* Sn2SSe3 in No. 6, two-dimensional structure, 1 layer thick: PBE+D3(BJ) (remark: doubtful) effective mass of electrons 0.33 m_e